Crystal  Symmetry  Case  Method  Remark  Result
α-Al2O3  R-3c  C on O's site next to N on O's site, charge +2, C1 symmetry  PBEsol at r²SCAN's lattice  -  length of the defect's C-N bond 1.409 Å
densified amorphous SiO2  -  reaction Si-O + H2 → Si-H + H-O of one molecule with one Si-O bond, at one 1.63 Å bond picked as typical, with the attacked Si bonded to 4 O, and the leaving O to 2 Si at an angle of 131° to the bond  r²SCAN+rVV10  the glass is a bond-switching model  zero-point shift in the energy of the molecular precursor state at the bond (free gas and empty glass as reference) 0.11 eV; zero-point vibrational energy correction to the reaction energy (isolated molecule and bare glass as reactants) 0.25 eV